DFT results

[r²SCAN] amorphous In-Ga-Zn oxide (In:Ga:Zn = 1:3:6), 11 O atoms (those within 4 Å of the defect) at interstitial H (charge -1; as H on metal; nearest metals Zn at 1.6 Å, Zn at 1.7 Å, Ga at 2.3 Å, Zn at 2.8 Å and In at 3.1 Å) (remark: not checked against measurements; a learned potential made the glass; usually not the lowest form at this charge; without the cell's charged background, about 0.2 eV higher per unit of positive charge): mean initial-state O 1s binding-energy shift (relative to the same atoms without the defect) = -0.22 eV
[r²SCAN] InGaZnO4 (amorphous, low density, 5.24 g/cm³), 9 non-hydroxyl O atoms (those within 4 Å of the defect) at interstitial H (charge -1; as a hydroxyl; nearest metals Ga at 2.5 Å, Ga at 2.7 Å, In at 2.7 Å, Ga at 3.3 Å and Zn at 3.3 Å) (remark: not checked against measurements; a learned potential made the glass; metals trap two of the electrons, and in HSE06 such forms are almost never as stable as charge +1; includes a lasting rearrangement of the glass; without the cell's charged background, about 0.2 eV higher per unit of positive charge): mean initial-state O 1s binding-energy shift (relative to the same atoms without the defect) = -0.23 eV
[PBEsol on HSE06 geometries] amorphous In3GaZn2O8 with an amorphous Al2O3 overlayer, model's 15 O atoms bonded to three In and one Zn in the amorphous In3GaZn2O8 in a stack (remark: atoms' shifts narrowly missed their lab check; one small model of the interface): mean initial-state O 1s binding-energy shift (relative to the mean line inside the amorphous In3GaZn2O8) = -0.01 eV, lowest initial-state O 1s binding-energy shift (relative to the mean line inside the amorphous In3GaZn2O8) = -0.48 eV, highest initial-state O 1s binding-energy shift (relative to the mean line inside the amorphous In3GaZn2O8) = 0.36 eV
[r²SCAN] amorphous multicomponent oxide with In, Ga and Zn cations in a mole ratio of 4:1:1, 11 O atoms (those within 4 Å of the defect) at an O vacancy (charge +2; the missing O was bonded to 3 In and 1 Ga; nearest metals In at 2.2 Å, In at 2.3 Å, In at 2.4 Å, Ga at 2.4 Å and In at 3.1 Å) (remark: not checked against measurements; a learned potential made the glass; without the cell's charged background, about 0.2 eV higher per unit of positive charge): mean initial-state O 1s binding-energy shift (relative to the same atoms without the defect) = 0.52 eV
[r²SCAN] amorphous In-Ga-Zn oxide (In:Ga:Zn = 1:3:2), 13 non-hydroxyl O atoms (those within 4 Å of the defect) at interstitial H (charge -1; as a hydroxyl; nearest metals Ga at 2.4 Å, Zn at 2.6 Å, In at 3.0 Å, Ga at 3.1 Å and Zn at 3.3 Å) (remark: not checked against measurements; a learned potential made the glass; metals trap two of the electrons, and in HSE06 such forms are almost never as stable as charge +1; includes a lasting rearrangement of the glass; without the cell's charged background, about 0.2 eV higher per unit of positive charge): mean initial-state O 1s binding-energy shift (relative to the same atoms without the defect) = 0.05 eV
[r²SCAN] amorphous multicomponent oxide with In, Ga and Zn cations in a mole ratio of 2:1:2, 10 non-hydroxyl O atoms (those within 4 Å of the defect) at interstitial H (charge +1; as a hydroxyl; nearest metals Zn at 2.4 Å, Zn at 2.5 Å, In at 2.8 Å, Ga at 3.0 Å and In at 3.1 Å) (remark: not checked against measurements; a learned potential made the glass; without the cell's charged background, about 0.2 eV higher per unit of positive charge): mean initial-state O 1s binding-energy shift (relative to the same atoms without the defect) = 0.16 eV
[r²SCAN] amorphous multicomponent oxide with In, Ga and Zn cations in a mole ratio of 5:1:6, 17 O atoms (those within 4 Å of the defect) at an O vacancy holding two H (charge 0; as two H on metals; the missing O was bonded to 1 In and 3 Zn; nearest metals Zn at 1.9 Å, Zn at 1.9 Å, In at 2.1 Å, Zn at 2.2 Å and In at 3.6 Å) (remark: not checked against measurements; a learned potential made the glass): mean initial-state O 1s binding-energy shift (relative to the same atoms without the defect) = 0.03 eV
[PBEsol on HSE06 geometries] amorphous InGa3Zn2O8 with an amorphous HfO2 overlayer, model's 3 O atoms bonded to two Hf and one Ga in the amorphous HfO2 in a stack (remark: atoms' shifts narrowly missed their lab check; one small model of the interface; includes this model's interface dipole): mean initial-state O 1s binding-energy shift (relative to the mean line inside the amorphous InGa3Zn2O8) = -0.32 eV, lowest initial-state O 1s binding-energy shift (relative to the mean line inside the amorphous InGa3Zn2O8) = -0.50 eV, highest initial-state O 1s binding-energy shift (relative to the mean line inside the amorphous InGa3Zn2O8) = -0.14 eV
[r²SCAN] a-In-Ga-O (cation ratio In:Ga = 3:1), 12 O atoms (those within 4 Å of the defect) at an O vacancy holding one H (charge +1; as H on metal; the missing O was bonded to 4 In; nearest metals In at 2.0 Å, In at 2.4 Å, In at 2.5 Å, In at 2.6 Å and In at 3.2 Å) (remark: not checked against measurements; a learned potential made the glass; without the cell's charged background, about 0.2 eV higher per unit of positive charge): mean initial-state O 1s binding-energy shift (relative to the same atoms without the defect) = 0.05 eV
[r²SCAN] amorphous In-Zn oxide (In:Zn = 1:3), 10 O atoms (those within 4 Å of the defect) at an O vacancy (charge +2; the missing O was bonded to 4 Zn; nearest metals Zn at 2.4 Å, Zn at 2.5 Å, Zn at 2.5 Å, Zn at 2.6 Å and Zn at 2.8 Å) (remark: not checked against measurements; a learned potential made the glass; without the cell's charged background, about 0.2 eV higher per unit of positive charge): mean initial-state O 1s binding-energy shift (relative to the same atoms without the defect) = 0.32 eV
[r²SCAN] a-In-Zn-O (cation ratio In:Zn = 1:2), 11 O atoms (those within 4 Å of the defect) at interstitial H (charge -1; as H on metal; nearest metals Zn at 1.6 Å, Zn at 1.8 Å, Zn at 2.3 Å, Zn at 3.1 Å and In at 3.3 Å) (remark: not checked against measurements; a learned potential made the glass; usually not the lowest form at this charge; includes a lasting rearrangement of the glass; without the cell's charged background, about 0.2 eV higher per unit of positive charge): mean initial-state O 1s binding-energy shift (relative to the same atoms without the defect) = -0.10 eV
[r²SCAN] amorphous multicomponent oxide with In, Ga and Zn cations in a mole ratio of 2:3:1, 13 O atoms (those within 4 Å of the defect) at interstitial H (charge -1; as H on metal; nearest metals Zn at 1.6 Å, Ga at 1.9 Å, Zn at 2.3 Å, Ga at 2.8 Å and Ga at 3.0 Å) (remark: not checked against measurements; a learned potential made the glass; usually not the lowest form at this charge; without the cell's charged background, about 0.2 eV higher per unit of positive charge): mean initial-state O 1s binding-energy shift (relative to the same atoms without the defect) = -0.22 eV
[PBEsol on HSE06 geometries] amorphous Al2O3 on amorphous InGaZn4O7, model's 2 O atoms bonded to one Al, one Ga and one Zn in the amorphous InGaZn4O7 in a stack (remark: atoms' shifts narrowly missed their lab check; one small model of the interface): mean initial-state O 1s binding-energy shift (relative to the mean line inside the amorphous InGaZn4O7) = -0.70 eV, lowest initial-state O 1s binding-energy shift (relative to the mean line inside the amorphous InGaZn4O7) = -1.14 eV, highest initial-state O 1s binding-energy shift (relative to the mean line inside the amorphous InGaZn4O7) = -0.25 eV
[r²SCAN] amorphous multicomponent oxide with In, Ga and Zn cations in a mole ratio of 2:2:1, 11 non-hydroxyl O atoms (those within 4 Å of the defect) at interstitial H (charge -1; as a hydroxyl; nearest metals In at 2.5 Å, In at 2.7 Å, Ga at 2.8 Å, In at 2.8 Å and In at 2.9 Å) (remark: not checked against measurements; a learned potential made the glass; metals trap two of the electrons, and in HSE06 such forms are almost never as stable as charge +1; without the cell's charged background, about 0.2 eV higher per unit of positive charge): mean initial-state O 1s binding-energy shift (relative to the same atoms without the defect) = -0.13 eV
[r²SCAN] amorphous multicomponent oxide with In, Ga and Zn cations in a mole ratio of 1:2:1, 12 non-hydroxyl O atoms (those within 4 Å of the defect) at interstitial H (charge -1; as a hydroxyl; nearest metals Zn at 2.3 Å, Ga at 2.4 Å, Zn at 2.9 Å, In at 2.9 Å and Ga at 3.0 Å) (remark: not checked against measurements; a learned potential made the glass; metals trap two of the electrons, and in HSE06 such forms are almost never as stable as charge +1; includes a lasting rearrangement of the glass; without the cell's charged background, about 0.2 eV higher per unit of positive charge): mean initial-state O 1s binding-energy shift (relative to the same atoms without the defect) = -0.02 eV
[PBEsol on HSE06 geometries] HfO2/SiO2 on Si(001) (model 2), model's 9 O atoms bonded to four Hf in the amorphous HfO2 in a stack (remark: atoms' shifts narrowly missed their lab check; one small model of the interface; includes this model's interface dipole): mean initial-state O 1s binding-energy shift (relative to the mean line inside the amorphous SiO2 on the channel's upper face) = -0.13 eV, lowest initial-state O 1s binding-energy shift (relative to the mean line inside the amorphous SiO2 on the channel's upper face) = -0.52 eV, highest initial-state O 1s binding-energy shift (relative to the mean line inside the amorphous SiO2 on the channel's upper face) = 0.29 eV
[PBEsol on HSE06 geometries] Al2O3/In0.5Ga0.5As(110) interface, model's 6 O atoms bonded to two Al in the amorphous Al2O3 in a stack (remark: atoms' shifts narrowly missed their lab check; one small model of the interface; the alloy is an ordered stand-in): mean initial-state O 1s binding-energy shift (relative to the mean line inside the amorphous Al2O3) = -1.45 eV, lowest initial-state O 1s binding-energy shift (relative to the mean line inside the amorphous Al2O3) = -1.65 eV, highest initial-state O 1s binding-energy shift (relative to the mean line inside the amorphous Al2O3) = -1.21 eV
[r²SCAN] a-Ga-Zn-O (cation ratio Ga:Zn = 5:1), 12 O atoms (those within 4 Å of the defect) at an O vacancy (charge 0; the missing O was bonded to 3 Ga; nearest metals Ga at 1.5 Å, Ga at 1.6 Å, Ga at 2.2 Å, Ga at 3.4 Å and Ga at 3.7 Å) (remark: not checked against measurements; a learned potential made the glass): mean initial-state O 1s binding-energy shift (relative to the same atoms without the defect) = -0.02 eV
[r²SCAN] a-In-Zn-O (cation ratio In:Zn = 1:5), 13 O atoms (those within 4 Å of the defect) at an O vacancy holding one H (charge +1; as H on metal; the missing O was bonded to 4 Zn; nearest metals Zn at 1.8 Å, Zn at 1.8 Å, Zn at 2.4 Å, Zn at 2.9 Å and Zn at 3.1 Å) (remark: not checked against measurements; a learned potential made the glass; without the cell's charged background, about 0.2 eV higher per unit of positive charge): mean initial-state O 1s binding-energy shift (relative to the same atoms without the defect) = -0.21 eV
[r²SCAN] amorphous In2O3, 12 O atoms (those within 4 Å of the defect) at interstitial H (charge -1; as H on metal; nearest metals In at 1.7 Å, In at 2.0 Å, In at 3.0 Å, In at 3.1 Å and In at 3.1 Å) (remark: not checked against measurements; a learned potential made the glass; usually not the lowest form at this charge; includes a lasting rearrangement of the glass; without the cell's charged background, about 0.2 eV higher per unit of positive charge): mean initial-state O 1s binding-energy shift (relative to the same atoms without the defect) = -0.05 eV
[PBEsol on HSE06 geometries] HfO2 on GaAs(001) with Ga termination, model's 50 O atoms bonded to three Hf in the amorphous HfO2 in a stack (remark: atoms' shifts narrowly missed their lab check; one small model of the interface): mean initial-state O 1s binding-energy shift (relative to the mean line inside the amorphous HfO2) = -0.06 eV, lowest initial-state O 1s binding-energy shift (relative to the mean line inside the amorphous HfO2) = -0.58 eV, highest initial-state O 1s binding-energy shift (relative to the mean line inside the amorphous HfO2) = 0.39 eV
[r²SCAN] amorphous Ga-Zn oxide (Ga:Zn = 2:1), 21 non-hydroxyl O atoms (those within 4 Å of the defect) at an O vacancy holding two H (charge +2; as one H on metal and a hydroxyl; the missing O was bonded to 3 Ga; nearest metals Ga at 1.6 Å, Ga at 2.0 Å, Ga at 2.3 Å, Zn at 3.1 Å and Ga at 3.2 Å) (remark: not checked against measurements; a learned potential made the glass; without the cell's charged background, about 0.2 eV higher per unit of positive charge): mean initial-state O 1s binding-energy shift (relative to the same atoms without the defect) = 0.34 eV
[r²SCAN] amorphous multicomponent oxide with In, Ga and Zn cations in a mole ratio of 1:4:1, 15 O atoms (those within 4 Å of the defect) at an O vacancy holding one H (charge -1; as H on metal; the missing O was bonded to 1 In and 2 Ga; nearest metals Ga at 1.4 Å, In at 1.9 Å, Ga at 2.1 Å, In at 3.4 Å and Ga at 3.5 Å) (remark: not checked against measurements; a learned potential made the glass; metals trap two of the electrons, and in HSE06 such forms are almost never as stable as charge +1; without the cell's charged background, about 0.2 eV higher per unit of positive charge): mean initial-state O 1s binding-energy shift (relative to the same atoms without the defect) = -0.22 eV
[r²SCAN] a-In-Zn-O (cation ratio In:Zn = 2:1), 11 O atoms (those within 4 Å of the defect) at interstitial H (charge -1; as H on metal; nearest metals Zn at 1.6 Å, In at 2.1 Å, In at 3.1 Å, In at 3.6 Å and Zn at 3.6 Å) (remark: not checked against measurements; a learned potential made the glass; usually not the lowest form at this charge; without the cell's charged background, about 0.2 eV higher per unit of positive charge): mean initial-state O 1s binding-energy shift (relative to the same atoms without the defect) = -0.13 eV
[PBEsol on HSE06 geometries] amorphous HfO2 on amorphous In3GaZn2O8, model's 2 O atoms bonded to one Ga, one Hf and one In in the amorphous In3GaZn2O8 in a stack (remark: atoms' shifts narrowly missed their lab check; one small model of the interface): mean initial-state O 1s binding-energy shift (relative to the mean line inside the amorphous In3GaZn2O8) = -0.12 eV, lowest initial-state O 1s binding-energy shift (relative to the mean line inside the amorphous In3GaZn2O8) = -0.13 eV, highest initial-state O 1s binding-energy shift (relative to the mean line inside the amorphous In3GaZn2O8) = -0.10 eV
[r²SCAN] a-In-Ga-O (cation ratio In:Ga = 1:1), 12 O atoms (those within 4 Å of the defect) at an O vacancy holding one H (charge +1; as H on metal; the missing O was bonded to 2 In and 1 Ga; nearest metals Ga at 1.7 Å, In at 2.1 Å, In at 2.8 Å, Ga at 3.1 Å and Ga at 3.2 Å) (remark: not checked against measurements; a learned potential made the glass; without the cell's charged background, about 0.2 eV higher per unit of positive charge): mean initial-state O 1s binding-energy shift (relative to the same atoms without the defect) = 0.11 eV
[PBEsol on r²SCAN geometries] TiN(001)/m-HfO2(010)/TiN(001) stack with 7.5 extra O atoms per nm², model's 6 O atoms bonded to two Hf and two Ti in the monoclinic HfO2(010) in a stack (remark: atoms' shifts narrowly missed their lab check; one small model of the interface; the shift's zero is unsure by a few tenths of an eV): mean initial-state O 1s binding-energy shift (relative to the mean line 3 to 5.5 Å from the metal in the monoclinic HfO2(010)) = 0.05 eV, lowest initial-state O 1s binding-energy shift (relative to the mean line 3 to 5.5 Å from the metal in the monoclinic HfO2(010)) = -0.18 eV, highest initial-state O 1s binding-energy shift (relative to the mean line 3 to 5.5 Å from the metal in the monoclinic HfO2(010)) = 0.19 eV
[r²SCAN] amorphous In-Ga-Zn oxide (In:Ga:Zn = 3:2:1), 12 O atoms (those within 4 Å of the defect) at interstitial H (charge -1; as H on metal; nearest metals In at 1.7 Å, Zn at 2.8 Å, In at 3.1 Å, Ga at 3.2 Å and Ga at 3.2 Å) (remark: not checked against measurements; a learned potential made the glass; usually not the lowest form at this charge; without the cell's charged background, about 0.2 eV higher per unit of positive charge): mean initial-state O 1s binding-energy shift (relative to the same atoms without the defect) = -0.19 eV